DFT results

| Crystal | Symmetry | System | Theory | Calculated band gap [eV] |
|---|---|---|---|---|
| HgCd4S4Se(100) surface | Imm2 | 8.3 Å thin film | TM | 1.39 |